DFT results

N_O near the SiO2/GaN heterointerface on the polar faces, 1.2 Å deep in a-SiO2 on N-face GaN (000-1), interface 2, 2 Si neighbours by HISS (remark: one site in one model; a metastable level in HSE06; the same calculation in HSE06 missed its lab check) -> ε(0/-1) − E_VBM, GaN 2.11 eV
a Ga dangling bond (backed by three N) with added O near the interface of Al2SiO5 on GaN(0001), 0.8 Å into the GaN from interface 1, the Ga face, (0001), of GaN against Al2SiO5 by TASK (remark: one site in one model; one charge is only metastable; a lower structure may be missing; the passivant also bonds to other atoms; includes a wider rearrangement of the stack; the same calculation in HSE06 missed its lab check) -> ε(+1/0) − E_VBM, GaN -0.81 eV, ε(0/-1) − E_VBM, GaN -0.07 eV
Ga vacancy with 2 extra H atoms near the Al2O3/GaN(0001) interface, Ga-face GaN(0001)/Al2O3, interface no. 1, 0.8 Å on the GaN side by HISS (remark: one site in one model; includes a wider rearrangement of the stack; the same calculation in HSE06 missed its lab check) -> ε(+5/+4) − E_VBM, GaN 0.80 eV, ε(+4/+3) − E_VBM, GaN 0.95 eV, ε(+3/0) − E_VBM, GaN 1.34 eV, ε(+3/-1) − E_VBM, GaN 1.38 eV
O on N's site with added H near the interface of Si3N4 on the polar faces of GaN, N-face GaN(000-1)/Si3N4, interface no. 2, 6.0 Å on the GaN side by HISS (remark: one site in one model; the same calculation in HSE06 missed its lab check) -> ε(+2/0) − E_VBM, GaN 3.09 eV